{"compound": "amorphous indium gallium oxide with an atomic In:Ga ratio of 1:1", "system": "O atom (bonded to 2 In and 1 Ga; 3.41 Å from the defect) at interstitial H (charge -1; as a hydroxyl; nearest metals Ga at 2.3 Å, Ga at 2.6 Å, In at 2.6 Å, Ga at 2.7 Å and In at 2.7 Å)", "method": "DFT-r2SCAN", "remark": "not checked against measurements; a learned potential made the glass; metals trap two of the electrons, and in HSE06 such forms are almost never as stable as charge +1; includes a lasting rearrangement of the glass; without the cell's charged background, about 0.2 eV higher per unit of positive charge; with the core hole its sign may differ", "initial-state O 1s core-level shift (CLS) from the mean O binding energy in the defect-free film [eV]": 0.16, "initial-state O 1s core-level binding energy shift relative to the same atom in the defect-free structure [eV]": 0.15}
{"compound": "non-crystalline SiO2 with free OH, rearranged, then with added HF at an areal density of 5.5 nm⁻²", "system": "recoil ejection of SiF2 from the surface, 1.45 nm² cell, 0 K, initial velocity along the outward normal given to the whole SiF2 unit, which is anchored by 2 Si-O bonds and whose Si sits 2.10 Å below the top atom", "method": "r2SCAN+rVV10 on r2SCAN geometries", "remark": "not checked against measurements; a learned potential made the glass", "energy cost of removing a neutral SiF2 group with both fragment and surface held rigid [eV]": 10.74}
{"compound": "HfO2 (polar orthorhombic Pca2₁) doped with Tm on 6.25% of the cation sublattice and charge-balanced by vacancies on 1.56% of O sites", "system": "zero external stress, one Hf30Tm2O63 SQS supercell, one domain, index 1 for the long axis and 3 for the polar axis, pointing along P relative to fluorite", "method": "DFT-r2SCAN", "remark": "not checked against measurements", "elastic constant C11 [GPa]": 370, "elastic constant C22 [GPa]": 398, "elastic constant C33 [GPa]": 397, "elastic constant C23 [GPa]": 130, "elastic constant C13 [GPa]": 111, "elastic constant C12 [GPa]": 145}
{"compound": "ordered Hf0.5Zr0.5O2", "space_group": "No. 7", "system": "Sc replacing Hf neighboring an O-site vacancy, O site, 2 Hf + 1 Zr neighbours at a mean 2.11 Å, net moment 1 μB at charge 0 and 0 μB at charge -1, metastable form at charge -1", "method": "DFT-HSE06", "remark": "the host also self-traps holes; such values missed their lab check", "emission FWHM at 0 K for hole capture in charge state -1 [eV]": 0.50}
{"compound": "free-standing (100) slab of polar orthorhombic (Pca21) ZrO2 with 6 cation layers", "system": "1×2 surface cell, polar axis c, bare, 1 Al and 1 F replacing Zr and O respectively per 51 Å² cell, dopants in the outermost cation layer", "method": "r2SCAN+rVV10", "remark": "not checked against measurements; the doped film is only metastable; the k-mesh can miss a band edge", "ionisation potential of the dopant-side surface [eV]": 8.38, "ionization energy at the surface far from the dopants [eV]": 7.59, "surface electron affinity on the side of the slab closer to the dopants [eV]": 4.36, "surface electron affinity on the side of the slab furthest from the dopant atoms [eV]": 3.57, "calculated energy band gap (counting any surface states) [eV]": 4.02}
{"compound": "a-InGaZnO4 (low density, 5.53 g/cc)", "system": "In atom (neighbours O at 2.05, 2.08 and 2.11 Å; H at 2.17 Å; nearest metal Zn at 2.68 Å; 1.96 Å from the defect) with the most spin in its sphere at an O vacancy holding one H (charge 0; as H on metal; the missing O was bonded to 2 In, 1 Ga and 1 Zn; nearest metals Ga at 1.8 Å, In at 2.0 Å, In at 2.5 Å, Zn at 2.6 Å and In at 3.2 Å)", "method": "HSE06 on r2SCAN geometries", "remark": "a learned potential made the glass; this form is never the stable one in HSE06", "local s spin magnetization inside the PAW sphere [electrons]": 0.156, "atomic p spin population (PAW sphere) [electrons]": 0.095, "d-orbital spin population in the atom's PAW sphere [electrons]": 0.007}
{"compound": "single aluminum adatom on tantalum (110) subjected to 1.5% in-plane biaxial compression", "method": "DFT-PBEsol", "remark": "not checked against measurements", "lowest hopping diffusion barrier [eV]": 0.334}
{"compound": "bare W(110)", "system": "reaction ZnEt* → Zn* + Et* (further dissociation; following ZnEt2 → ZnEt* + Et*; the grafted Zn is bonded to three W of the surface), 1.13 nm² cell", "method": "transition-state theory on rev-vdW-DF2//r2SCAN+rVV10", "remark": "not checked against measurements; the saddle may be that of another motion", "log10(k/s⁻¹) at 100 °C": 7.8, "log10(k/s⁻¹) at 200 °C": 8.7, "log10(k/s⁻¹) at 300 °C": 9.2, "log10(k/s⁻¹) at 400 °C": 9.6}
{"compound": "the second transition state in the aqueous cleavage of the Si-N bond of Si(OPO(OH)2)(OH)2-NHSiH3 (a cluster model of nitride in phosphoric acid) by OH⁻ with N(CH3)4⁺", "system": "3 further explicit waters, etchant at 1 mol/L, its parts already together, associative path; at this point: Si-N breaks", "method": "ωB97M-V/SMD//B3LYP-D4", "bond order (Wiberg) of the Si–N linkage to the departing fragment": 0.18, "intrinsic atomic orbital (IAO) charge on the Si center [e]": 1.88, "q_IAO(leaving N) [e]": -0.98}
{"compound": "beta-Si3N4", "system": "Se replacing N, -1 charged defect at the 2c N site on the threefold rotation axis", "method": "DFT-PBEsol", "remark": "its small supercell probably lowers the symmetry", "minimum principal value of the onsite force-constant tensor Φii of the selenium atom [eV/Å²]": 8.1, "on-site force constant of Se along the intermediate principal axis [eV/Å²]": 21.6, "on-site force constant of Se along the stiffest direction [eV/Å²]": 24.2}
{"compound": "free-standing (010) slab of antipolar orthorhombic (Pbca) HfO2 with 6 cation layers", "system": "2 adsorbed HF per face per 50 Å² surface unit cell, indices based on a 10.0 × 5.2 × 5.0 Å unit cell", "method": "r2SCAN+rVV10", "remark": "not checked against measurements; sensitive to the arrangement of H", "magnitude of the vacuum potential step across the slab [eV]": 0.01}
{"compound": "rutile TiO2 with 2 Ti replaced by Y and 1 oxygen vacancy in a supercell of 8 formula units", "system": "coherent epitaxial (101) film on IrO2, most stable of the arrangements tested, P1 structure, in the ideal rutile frame", "method": "DFT (LDA)", "remark": "not checked against measurements; the rutile cell is partly reconstructed; the film keeps a shear from its dopants' order", "cell parameter a [angstrom]": 4.616, "lattice constant b [angstrom]": 4.447, "unit-cell dimension c [angstrom]": 3.179}